CdGaSbS (R3m) (biaxially strained by -2.4% in the (11$\bar{2}$0) plane) was studied in DFT (PBEsol), where its volume per atom equals 25.8 Å^3/atom.